Calculated properties

Crystal & Space group & Functional & Remark & Result \\
\hline
monoclinic praseodymium diarsenide & #14 & r²SCAN & - & bulk modulus 70 GPa \\
SrMgPd2Ge2 & P-3m1 & r²SCAN & - & width of hyperbolic range 0.01 eV; mean interband ε2 from 800 to 2500 nm 21 \\
tetragonal ordered NiGa$_{0.5}$Al$_{0.5}$ & #123 & r²SCAN & metallic, and in good metals electrons carry most of the heat & electronic thermal conductivity by Wiedemann Franz at 300 K 97 W/(m K); bulk over shear modulus 2.61; longitudinal sound speed 5.98 km/s; transverse sound speed 3.01 km/s; mean sound speed 3.38 km/s; Debye temperature 442 K; minimum lattice thermal conductivity 1.3 W/(m K) \\
tetragonal Li$_{2}$AmSiO$_{4}$ & #121 & r²SCAN & - & sizes of spin moments (with spin-orbit coupling, Am) 6.04 μB; net spin moment (with spin-orbit coupling) 6.87 μB per formula unit \\
BaMgPt2In & I-4m2 & r²SCAN & - & nearest neighbours (Pt–Pt) 2.72 Å; nearest neighbours (Mg–Pt) 2.75 Å; nearest neighbours (Pt–In) 2.75 Å; nearest neighbours (Ba–Pt) 3.41 Å \\
orthorhombic SrAgAuGa$_{2}$ & #44 & r²SCAN & - & shear modulus 19.3 GPa; Young's modulus 53.0 GPa; Poisson ratio 0.37; density 8.10 g/cm³; hydrostatic bulk modulus 68.4 GPa; universal anisotropy index 0.88 \\
ZrNbPd14 & P4/mmm & r²SCAN & - & mean Bader basin volume (Zr) 11.9 Å³; mean Bader basin volume (Nb) 12.6 Å³; mean Bader basin volume (Pd) 15.8 Å³ \\
orthorhombic ScTaRh$_{2}$Sb$_{2}$ & #31 & HSE & - & theoretical least direct gap 1.36 eV; theoretical band gap with spin-orbit coupling 1.08 eV; theoretical least direct gap with spin-orbit coupling 1.34 eV \\
monoclinic C$_{14}$H$_{10}$O$_{5}$ & #15 & r²SCAN+rVV10 & - & electron effective mass 5.00 m_e \\
orthorhombic YSc & #51 & r²SCAN & - & permittivity at 633 nm (ε1) -0.07; permittivity at 633 nm (ε2) 20 \\
Ba3MnTi2O8 & P-3m1 & r²SCAN+U shifted to the HSE06 gap & - & refractive index at 589 nm (across c) 1.97; refractive index at 589 nm (along c) 2.06 \\
cubic K$_{4}$IrH$_{6}$ & #229 & r²SCAN & - & permittivity at 633 nm (ε1) 1.0; permittivity at 633 nm (ε2) 0.59 \\
monoclinic Ni$_{2}$Co$_{3}$Te$_{3}$O$_{16}$ & #8 & r²SCAN+U & - & magnetic moment 0.21 μB/atom \\
rhombohedral SrAu$_{2}$Zn & #166 & r²SCAN & - & absorption of a small sphere in water (400 to 700 nm) 28 μm²/μm³; absorption of a small sphere in water (700 to 1350 nm) 4.6 μm²/μm³ \\
monoclinic Cs$_{2}$NpO$_{2}$S$_{2}$ & #12 & r²SCAN+rVV10 & - & quadrupole coupling size (O) 1.32 MHz; highest NQR line (O) 0.386 MHz; field gradient Vzz (S) -5.92 ×10²¹ V/m²; field gradient's asymmetry (S) 0.04; quadrupole coupling size (S) 9.94 MHz; highest NQR line (S) 4.97 MHz \\
monoclinic VCr$_{4}$Ga & #12 & r²SCAN & - & nearest neighbours (Cr–Cr) 2.53 Å; nearest neighbours (V–Cr) 2.58 Å; nearest neighbours (Cr–Ga) 2.62 Å \\